DFT results

* wurtzite AlSb: DFT-r2SCAN elastic stiffness coefficient c33 119.2 GPa, elastic stiffness coefficient c44 25.60 GPa, isotropic Poisson ratio (VRH) 0.261, Vickers hardness (empirical model) 4.793 GPa, vL (polycrystal) 4.844 km/s, transverse sound velocity vt of the polycrystalline aggregate 2.756 km/s; vs measured: AlSb (F-43m): Knoop hardness 4 GPa, longitudinal speed of sound 4.91 km/s, transverse speed of sound 2.84 km/s; AlSb (zincblende, F-43m): Poisson's ratio 0.33
* KAlTi2O6 in Amm2: DFT-PBEsol theoretical density 2.684 g cm⁻³, average nearest-neighbor distance 1.859 Å, unit cell dimension a 6.849 Å, unit-cell parameter b 5.476 Å, c 8.505 Å, mean distance between the titanium site and the 4 closest atoms 1.838 Å